Calculated properties

Within transition-state theory on rev-vdW-DF2//r²SCAN+rVV10, the reaction C5H9O2* + H2O → tBuCOOH + OH* at a full inhibitor layer of pivalic acid (bound by tBuCOOH + OH* → C5H9O2* + H2O; 2.8 per nm²) on amorphous SiO₂ film surface with an areal OH density of 4.1/nm² (1.45 nm² cell, gas at 10 Pa) (remark: r2SCAN+rVV10 missed its lab check on layers' densities and losses; a higher saddle may lie on the way; one patch of a glass that a learned potential made; the slab has a lower form) is found to have a Arrhenius activation energy of the reaction from the adsorbed state (250 °C) of 0.64 eV, a log10 of the rate constant of the reaction from the adsorbed state in s⁻¹ (250 °C) of 4.3, a log10 of the reverse rate constant in s⁻¹ (250 °C) of 5.4 and a log10 of the reaction probability per collision (250 °C) of -6.9.